Computed values

Compound	Case	Method	Remark	Site-averaged lanthanum effective coordination number	Mean La bond distance [Å]	Mean La Bader charge [e]	Shortest La–La distance [Å]	Closest La-to-O-vacancy distance [Å]	Average bond vector change in regions remote from the dopants [Å]
unsupported (001) nanosheet comprising 6 cationic layers of orthorhombic Pca21-Hf0.5Zr0.5O2	polar axis c, Hf and Zr in alternate planes, 1×2 cell, with 2 × (OH⁻ added on the positive face and H⁺ added on the negative face), doped with 2 La for Hf and 1 O vacancy per 53 Å² cell, dopants in the outermost cation layer at the polarization's negative face	r2SCAN+rVV10	not checked against measurements	5.2	2.385	2.18	5.01	2.00	0.02
freestanding (001)-oriented monoclinic HfO2 (P21/c) thin film with a thickness of 6 cation layers	2×1 cell, bare, doped with 2 La for Hf and 1 O vacancy per 53 Å² cell, dopants in the middle layers	r2SCAN+rVV10	not checked against measurements; the doped film is only metastable	6.55	2.403	2.15	5.95	1.82	0.09
freestanding (-111)-oriented monoclinic ZrO2 (P21/c) thin film with a thickness of 6 cation layers	unpassivated, 44 Å² cell containing 2 La_Zr and 1 oxygen vacancy, dopants in the first cation layer at the surface	r2SCAN+rVV10	not checked against measurements	5.45	2.363	2.13	3.65	1.99	0.01